| formula | space group | system | theory | remark | result |
|---|---|---|---|---|---|
| hydroxylated monoclinic HfO2(-111) surface bearing 2.3 terminal OH and 2.3 bridging OH per nm² | - | reaction O-H* + O-SiH2(NEt2)* → (O)2SiH2* + HNEt2 (later ligand exchange; following O-H* + SiH2(NEt2)2 → O-SiH2(NEt2)* + HNEt2; the grafted Si is bonded to one O of the surface), cell area 1.31 nm² | HSE06-D3(BJ)//r2SCAN+rVV10 | not checked against measurements; other bonds change too | reaction energy ΔE with the products at infinite separation 1.30 eV; reaction energy to the adsorbed products, before desorption 0.50 eV; desorption energy of the gas-phase product 0.80 eV |
| Mo substituted for one N atom 0.8 Å below the N-terminated ε-TaN(10-11) surface | - | Mo moves off-site on relaxation | r2SCAN+rVV10 on rescaled rev-vdW-DF2 geometries | the same calculation in rev-vdW-DF2 missed its lab check on pure metals | E_subst(Mo_N) relative to Mo(s) and NH3(g) − 3/2 H2 3.01 eV |
| short-circuited TiC(001)/PbZr0.5Ti0.5O3(001)/TiC(001) heterostructure with PbZr0.5Ti0.5O3 in the tetragonal P4mm phase | - | 16 cation planes thick, ending in (Zr,Ti)O2 below and PbO above, ordered alloy, rock-salt TiC strained to fit the film, abrupt single-domain model, at the top electrode | TASK on r2SCAN+rVV10 geometries | the same calculation in r2SCAN+rVV10 missed its lab check; the electrode is strained by up to 7.7%; carriers spilled into the film in r2SCAN+rVV10, so barriers and fields reflect a pinned band edge, not the interface; includes any change in the interface's bonding | change in electron barrier height on polarisation reversal (pointing away from the electrode minus towards it) 2.06 eV |
| dissociation of adsorbed Ni(CO) into adsorbed Ni and adsorbed CO on the Al-terminated NiAl(100) surface | - | - | RPBE//rev-vdW-DF2 | this method puts whole depositions too far uphill | ΔEr (each adsorbed species calculated separately) 0.59 eV |
| gaseous Ni(EtCp) | - | name: (ethylcyclopentadienyl)nickel | G0W0@ωB97X-D3(BJ)//ωB97X-D3(BJ) | not checked against measurements | ionization energy of occupied level 31, counted from the highest, degenerate levels grouped 21.9 eV; ionization energy of occupied level 32, counted from the highest, degenerate levels grouped 24.4 eV; ionization energy of occupied level 33, counted from the highest, degenerate levels grouped 26.4 eV |
| bilayer of boron phosphide on WSSe (Se-W-S from the bottom) in AbA Bc stacking | - | stacking listed bottom to top, anions in uppercase, layers strained to a common in-plane lattice constant | r2SCAN+rVV10 | not checked against measurements | interlayer spacing d (between the facing atomic planes) 3.378 Å; electrostatic potential jump from the vacuum below to the vacuum above -582.3 mV; interlayer shear frequency ωS in the rigid-layer model 27.2 cm⁻¹; interlayer breathing frequency ωLB in the rigid-layer model 54.4 cm⁻¹; electron transfer from the bottom layer to the top layer -6.25 ×10¹² cm⁻² |
| zero-bias junction of FE Hf0.5Zr0.5O2(001) (Pca2_1) with O-terminated IrO2(100) on both sides | - | 8 cation planes thick, ordered alloy, rutile IrO2 strained to fit the film, abrupt single-domain model, polarization counted from cubic fluorite, with 1 O added for each outermost cation at its top interface, polarized toward the top interface | r2SCAN+rVV10 | not checked against measurements; the reference film became distorted at an interface; includes any change in the interface's reconstruction | uncorrected ΔEox (stoichiometric → oxidised interface, vs. O2 at 0 K) -0.18 eV per O added |
| transfer of a (CH3)3CN ligand from adsorbed Mo((CH3)3CN)2(N(CH3)2)2 to the Mo(110) surface, giving Mo((CH3)3CN)(N(CH3)2)2* + (CH3)3CN*, with 11.4 Si atoms per nm² already adsorbed | - | supercell area of 1.75 nm² | r2SCAN+rVV10//rev-vdW-DF2 | the same calculation in rev-vdW-DF2 missed its lab check on clean surfaces' barriers; the surface itself rearranges | forward activation barrier from the adsorbed reactant 0.92 eV; apparent activation energy relative to the gas-phase reactant -2.34 eV; change in transition-state energy from the clean surface, with both energies relative to the gas 2.47 eV |
| bare AlN(10-10) | - | ordered monolayer of the phosphonic acid C4H11O3P (R-PO(OH)2 → RPO3H* + H*, R = butyl, H* on a surface anion), 4.32 molecules per nm², 2 per cell | optB88-vdW on rev-vdW-DF2 geometries | this kind of calculation missed its lab check; such changes were mostly too negative; protons moved, so the layer isn't quite the equation's product; the molecules pull a cation off the surface, and may etch it | surface-dipole contribution to the work function change on coating (vacuum-level step, no band bending) -0.76 eV |
| Hf0.5Zr0.5O2:Ba,Nb (6.25 and 12.5 cat%, respectively) in the monoclinic P21/c phase | - | unstressed, disorder represented by a single Hf13Zr13Nb4Ba2O64 quasirandom cell | r2SCAN+rVV10 | the monoclinic phase is strongly distorted | orientationally averaged static dielectric constant, clamped cell 22.1; smallest principal value of εr^S (static) 17.2; intermediate principal clamped static permittivity ε^S 23.0; largest eigenvalue of the static dielectric tensor at fixed strain 26.1 |
| the gas-phase oxidative addition Rh(EtCp)(CO) + H2O → RhH(EtCp)(OH)(CO) | - | - | PBE0-D3(BJ)//ωB97X-D3(BJ) | the same calculation in ωB97M-V missed its lab check on transition metals' reaction enthalpies | enthalpy of reaction at 298 K -47.5 kJ/mol |
| N3 Nb4 | I4/mmm | Li diffusion by exchange with a vacancy, substitutional on the Nb site, paired with a Nb vacancy, chemical potentials limited by the elemental phases or spontaneous vacancy formation, competing compounds neglected | r2SCAN meta-GGA | this method missed its lab check; diffusion in real samples may be far faster | activation energy of diffusion with equilibrium vacancies, Nb-rich 5.20 eV; activation energy of diffusion with equilibrium vacancies, N-rich 3.57 eV |